| formula | case | theory | energy of the highest occupied state of the initial slab, referenced to vacuum [eV] | pre-reaction lowest unoccupied energy level of the slab with respect to vacuum [eV] | highest occupied orbital energy ε_HOMO of the slab relative to E_vac (post-step, any volatile product removed) [eV] | lowest unoccupied eigenvalue of the reacted slab, referenced to the vacuum level, with no gas-phase products present [eV] |
|---|---|---|---|---|---|---|
| hydroxylated monoclinic ZrO₂(001) with 7.5 bridging OH per nm² | etch step *Zr + *OH + HF(g) + HF(g) → *Zr-F + HF(g) + H2O(g) (HF turning OH into H2O, with a second HF as the proton's relay), periodic slab with a lateral area of 1.07 nm² | r2SCAN+rVV10 | -7.10 | -2.71 | -7.30 | -3.00 |